r²SCAN+rVV10 run on monoclinic S₂SbTe₃Y₆ (space group C2/m) finished: Y 4d electron count per atom (filled states) = 2.2, Sb 5s electron count per atom (filled states) = 1.4, E_F-referenced center of mass of the occupied Sb 5s partial DOS = -10.17 eV, Sb 5p electron count per atom (filled states) = 3.8, E_F-referenced center of mass of the occupied Sb 5p partial DOS = -3.15 eV, Te 5s electron count per atom (filled states) = 1.6
r²SCAN run on BaLaNi2Ge4 (space group Amm2) finished: mean net atomic charge of Ba from Bader analysis = 1.19 e, mean net atomic charge of La from Bader analysis = 1.53 e, mean net atomic charge of Ni from Bader analysis = -0.39 e, mean net atomic charge of Ge from Bader analysis = -0.49 e
HSE run on monoclinic MgCrCl₄ (magnesium chromium chloride) (space group C2/c) finished: calculated lowest direct bandgap = 3.33 eV
r²SCAN run on Sr2AgGe2 (space group C2/m) finished: intensity reflection coefficient at 450 nm = 44 %, intensity reflection coefficient at 550 nm = 41 %, intensity reflection coefficient at 633 nm = 38 %, intensity reflection coefficient at 650 nm = 39 %
r²SCAN+rVV10 run on emplectite (BiCuS₂) finished: bismuth electric field gradient (V_zz) = -36.3 ×10²¹ V/m², electric field gradient asymmetry η at the bismuth nucleus = 0.27, absolute value of eQV_zz/h at the bismuth nucleus = 371 MHz, highest zero-field quadrupole resonance frequency of the Bi nuclei = 61.4 MHz, copper electric field gradient (V_zz) = -0.23 ×10²¹ V/m², electric field gradient asymmetry η at the copper nucleus = 0.33
r²SCAN+U shifted to the HSE06 gap run on triclinic MnO₆SbZn₂ (space group P1) finished: refractive index extrapolated to infinite wavelength = 2.08, ε_∞ = 4.31, n(589 nm) = 2.15, long-wavelength Δn = 0.165, birefringence at a wavelength of 589 nm = 0.205, Abbe's number = 19
r²SCAN + spin-orbit coupling run on monoclinic B₂F₈Ge (space group C2) finished: valence-band spin splitting = 5 meV, conduction-electron spin splitting = 0.00 meV
r²SCAN run on orthorhombic Ti₃Pd₄In intermetallic (space group Pmma) finished: N_3d(E_F) of Ti in states/(eV·Ti atom) = 1.15, N_4d(E_F) of Pd in states/(eV·Pd atom) = 0.23, N_5s(E_F) of In in states/(eV·In atom) = 0.021, N_5p(E_F) of In in states/(eV·In atom) = 0.30
r²SCAN run on La3Ni4Ga7 (space group C2/m) finished: Ga 4s electron count per atom (filled states) = 1.1, E_F-referenced center of mass of the occupied Ga 4s partial DOS = -6.37 eV, Ga 4p electron count per atom (filled states) = 2.1, E_F-referenced center of mass of the occupied Ga 4p partial DOS = -3.00 eV
r²SCAN run on monoclinic PtAuF₆ (platinum gold fluoride) (space group C2/c) finished: minimum Pt–F interatomic distance = 1.93 Å, minimum Au–F interatomic distance = 2.14 Å
r²SCAN run on orthorhombic Cr₅Ir₆Al intermetallic (space group Immm) finished: formation energy = -0.35 eV per atom
r²SCAN+U run on orthorhombic K₂MoNa₂O₁₂W₃ (space group Amm2) finished: unsigned on-site spin magnetic moment (Mo, w/ SOC) = 1.14 μ_B, total spin moment M_spin with spin–orbit coupling (SOC) = 2.31 μB per formula unit
r²SCAN run on hexagonal AsCNbV (space group P6₃mc) finished: absolute value of eQV_zz/h at the vanadium nucleus = 0.966 MHz, highest zero-field quadrupole resonance frequency of the V nuclei = 0.207 MHz, carbon electric field gradient (V_zz) = 0.36 ×10²¹ V/m², electric field gradient asymmetry η at the carbon nucleus = 0.00, arsenic electric field gradient (V_zz) = -6.68 ×10²¹ V/m², electric field gradient asymmetry η at the arsenic nucleus = 0.00
r²SCAN+U run on monoclinic CrLiNa₃O₆Sb (space group C2) finished: unsigned on-site spin magnetic moment (Cr, w/ SOC) = 2.47 μ_B
r²SCAN run on IrTa(PO4)3 (space group P1) finished: conduction-band effective mass = 18.00 m_e
r²SCAN run on orthorhombic SmCoSb₃ (samarium cobalt antimonide) (space group Pbcm) finished: cobalt electric field gradient (V_zz) = 1.75 ×10²¹ V/m², electric field gradient asymmetry η at the cobalt nucleus = 0.69, absolute value of eQV_zz/h at the cobalt nucleus = 17.8 MHz, highest zero-field quadrupole resonance frequency of the Co nuclei = 3.62 MHz
r²SCAN run on YMg2Rh3 (space group P-3m1) finished: second-order elastic constant C11 = 195 GPa, second-order elastic constant C12 = 85.1 GPa, second-order elastic constant C13 = 83.0 GPa, second-order elastic constant C33 = 195 GPa, second-order elastic constant C44 = 51.3 GPa, second-order elastic constant C14 = 5.4 GPa
r²SCAN run on Sr2Pd6BiP (space group Pmmn) finished: volume per atom = 21.4 A^3/atom
r²SCAN+U run on triclinic CaSc₂MoO₆ (calcium scandium molybdenum oxide) (space group P1) finished: mean net atomic charge of Ca from Bader analysis = 1.58 e, mean net atomic charge of Sc from Bader analysis = 2.09 e, mean net atomic charge of Mo from Bader analysis = 2.32 e, mean net atomic charge of O from Bader analysis = -1.35 e
r²SCAN run on tetragonal Pd₄Pt₅Ge₄ (palladium platinum germanide) (space group I4/m) finished: calculated E_gap with SO coupling = 0.00 eV
r²SCAN run on cubic MnNi₂Zn intermetallic (space group Fm3̄m) finished: density of states at the Fermi level = 0.25 per eV per atom
r²SCAN+U run on CaMg14TiO16 (space group Pmmm) finished: absolute value of eQV_zz/h at the titanium nucleus = 26.9 MHz, highest zero-field quadrupole resonance frequency of the Ti nuclei = 5.32 MHz
r²SCAN run on tetragonal ZrRh₄Zn₃ intermetallic (space group P4/mmm) finished: modulus of elasticity in shear = 79.2 GPa, E = 209 GPa, Poisson ratio = 0.32, crystal density = 10.2 g/cm3, bulk modulus of elasticity = 192 GPa, A^U = 0.29
r²SCAN run on orthorhombic MgAlVS₄ (magnesium aluminum vanadium sulfide) (space group Imma) finished: E_hull = 38 meV atom⁻¹, crystal binding energy relative to isolated atoms = 4.46 eV per atom, crystal density = 2.87 g/cm3
r²SCAN run on tetragonal CaMoRuP₂ (calcium molybdenum ruthenium phosphide) (space group I4̄m2) finished: real part of the dielectric constant at a wavelength of 633 nm = 1.7, imaginary part of the dielectric function at 633 nm = 13
r²SCAN+rVV10 run on rhombohedral BrCuPPm (space group R3̄m) finished: effective mass of electrons in the (001) plane = 0.59 m_e, electron effective mass along c = 1.4 m_e
r²SCAN run on HfTi8 (space group I4/mmm) finished: ρ × λ (worst axis) = 8.01 ×10⁻¹⁶ Ω m²
r²SCAN run on cubic YScZnGa intermetallic (space group F4̄3m) finished: mean atoms-in-molecules (AIM) basin volume for Y = 16.5 Å3, mean atoms-in-molecules (AIM) basin volume for Sc = 13.1 Å3, mean atoms-in-molecules (AIM) basin volume for Zn = 24.4 Å3, mean atoms-in-molecules (AIM) basin volume for Ga = 28.3 Å3
r²SCAN run on CePt3B (space group P4mm) finished: Ce atomic magnetic moment μ(Ce) = 0.86 μ_B
r²SCAN run on orthorhombic CuGeRhS₄ (space group Imma) finished: conduction-band effective mass = 0.44 m_e
r²SCAN+rVV10 run on monoclinic CuSn₂As₃ (copper tin arsenide) (space group Cc) finished: second-order elastic constant C11 = 116 GPa, second-order elastic constant C12 = 43.0 GPa, second-order elastic constant C13 = 36.9 GPa, second-order elastic constant C22 = 117 GPa, second-order elastic constant C23 = 36.8 GPa, second-order elastic constant C33 = 124 GPa
r²SCAN run on orthorhombic Y₂Ni₃Cu₄ intermetallic (space group Fmmm) finished: interband imaginary permittivity ε″ at 0.5 eV = 70, interband imaginary permittivity ε″ at 0.75 eV = 61, interband imaginary permittivity ε″ at 1 eV = 48, interband imaginary permittivity ε″ at 1.25 eV = 37, interband imaginary permittivity ε″ at 1.5 eV = 28, interband imaginary permittivity ε″ at 2 eV = 14